Calculated properties

1. a-In-Zn-O (cation ratio In:Zn = 5:1), In atom (bonded to 6 O at 2.13 to 2.20 Å), defect-free quenched configuration #2: r2SCAN meta-GGA (remark: such values missed their lab check, which had only other elements; a learned potential made the glass) QCC C_Q for In-115 -99 MHz, asymmetry parameter of the nuclear quadrupole interaction 0.28
2. amorphous Al2O3 surface bearing 7.2 OH groups per nm², full inhibitor layer of hexanethiol (bound by HexSH + OH* → C6H13S* + H2O), grafting density 4.5 molecules/nm², 1.11 nm² simulation cell: r2SCAN+rVV10 (remark: one patch of a glass that a learned potential made; the slab has a lower form) widest pinhole diameter upon removal of the most weakly adsorbed molecule 1.6 angstrom, fraction of surface area covered by the molecules' vdW spheres 1, maximum opening diameter 0.3 angstrom, average layer height above the surface, taken at the molecules' uppermost atoms 7.0 angstrom